Calculated properties

Compound, Symmetry, Case, Functional, Mean atomic volume [Å3/atom]
Cd4SSe2Te, #115, +1% [001] uniaxial strain, PBEsol, 29